Simulation summary

r2SCAN+U predicts that Rb3PuF6 [P2_1/c] has an average QTAIM atomic volume of Rb of 27.1 Å³, an average QTAIM atomic volume of Pu of 19.3 Å³ and an average QTAIM atomic volume of F of 19.0 Å³.

r2SCAN+rVV10 gives Li2Pd(OH)6 [P-3] an effective mass of electrons of 1.70 m₀.

r2SCAN gives Sc4Co3Pd [P4/mmm] a dip position in the reflection spectrum of 620 nm and a R at the reflectance dip of 42 %.

r2SCAN+rVV10 predicts that Cs3ThNp2Se6 [C2/m] has a net magnetization of 0.72 μB per atom.

r2SCAN gives VW3Mo4 [Pmmm] a theoretical SOC-corrected band gap of 0.00 eV.

r2SCAN gives MgNbRh2 [Fm-3m] a Nb 4d projected DOS at the Fermi level (states/eV per Nb atom) of 1.19 and a Rh 4d projected DOS at the Fermi level (states/eV per Rh atom) of 0.78.

r2SCAN + spin-orbit coupling predicts that AcSc(PO4)2 [P-3m1] has a valence-band spin splitting of 0.00 meV, a spin-splitting parameter α of the valence band of 0.00 eV Å, a spin-splitting energy ΔE (CB) of 0.00 meV and a SOC-induced spin-splitting parameter α (conduction band) of 0.00 eV Å.

r2SCAN predicts that CeCr4Se8 [R-3m] has an E_f of -1.04 eV per atom.